Computed values

r²SCAN+rVV10 with HSE06 band edges gives the Te vacancy (V_Te) in RhTe6I3 (space group R-3c) (remark: further charges may be stable) a zero-phonon line for electron capture in charge state +1 of 0.78 eV, an E_rel (e⁻ capture at q = +1) of 0.17 eV, a mean phonon energy E_ph for capture of an electron by the +1 charge state of 13 meV, a lower-bound estimate of the Huang–Rhys parameter S for electron trapping in charge state +1 of 13.3, a classical electron capture barrier ΔE_b (initial charge +1) of 0.54 eV and a PL band maximum ħω_max for radiative capture of a CBM electron in charge state +1 of 0.61 eV.

r²SCAN gives Sr9Cu2Zn4O14 (space group C2/m) a nearest-neighbour bond length d(Cu–O) of 1.78 Å, a nearest-neighbour bond length d(Zn–O) of 1.94 Å and a nearest-neighbour bond length d(Sr–O) of 2.43 Å.

r²SCAN gives a (210)-oriented pyrite-type GeN2 surface (space group Pa-3) (half a plane of N termination above half a plane of Ge, half a plane of N and N) a surface energy γ of 2.64 J/m².

HSE06 predicts that a (10-10)-oriented BaZn2F6 surface (space group P-31m) (half a plane of BaF2 termination above Zn, from the bulk band edges) has an EA of 1.88 eV.

r²SCAN gives Ti3SiN2 (space group P63/mmc) an atomic volume of 11.3 Å^3/atom.

r²SCAN predicts that the random-alloy phase of Ba5Nb2.5Ta1.5O15 (space group P-3m1) has a formation energy from the elements of -3.25 eV atom⁻¹.

HSE06 gives a (001)-oriented ordered Hg0.25Cd0.75Te surface (space group P-4m2) (half a plane of Hg termination above Te, from the bulk band edges) an EA of 4.30 eV.

r²SCAN with HSE06 band edges predicts that a Zr-on-Te antisite defect (Zr_Te) in CaZr2TeO8 (space group Cmmm) (growth conditions most conducive to defect formation) (remark: further charges may be stable) has a defect formation energy E^f for a mid-gap Fermi level of 1.93 eV.

r²SCAN+rVV10 gives Cl and I on each other's sites in Cs4ICl3 (space group Cmmm) (charge: 0) a formation energy of a pair of neighbouring anti-site defects of -0.09 eV.

r²SCAN+U gives a (110)-oriented Rb3CrF7 surface (space group P4/mbm) (half a plane of Rb2F2 termination above Rb) a magnetic moment within the atomic spheres of the uppermost Cr atoms of 1.62 Bohr magnetons.

r²SCAN with HSE06 band edges gives a N atom occupying an O lattice site (N_O) in MgBeO2 (space group Pna21) (Wyckoff site 4a, (x, y, z) = (0.11, 0.15, 0.43), atomic chemical potentials minimizing the defect formation energy) a defect formation energy E^f for a mid-gap Fermi level of 1.65 eV.

r²SCAN+rVV10 gives NiS2 (space group R-3m) a formation energy from the elements of -0.32 eV atom⁻¹. As measured, NiS2 (phase not stated) has a formation enthalpy of -140 kJ/mol (298 K, from rhombic sulfur).